Within r²SCAN+rVV10, BaAc₂GeSe₂ (space group Pmmn) is found to have a volume per atom of 34.2 Å³/atom.